First-principles data

RhPt5 in Cmmm, -3% biaxial strain in the (010) plane by r2SCAN meta-GGA => lattice parameter along the a axis 3.796 Å, b-axis length 12.23 Å, c-axis lattice parameter 3.801 Å, D_calc 20.30 g/cm³, mean nearest-neighbour distance 2.686 Å, smallest first-neighbour distance of platinum 2.686 Å
BaFe2C2 in I4/mmm, +3% biaxial strain in the (001) plane by r2SCAN meta-GGA => lattice parameter along the a axis 3.608 Å, c-axis lattice parameter 11.02 Å, D_calc 6.321 g/cm³, mean nearest-neighbour distance 2.200 Å, smallest first-neighbour distance of iron 1.929 Å, longest Fe bond length in the first coordination shell 1.929 Å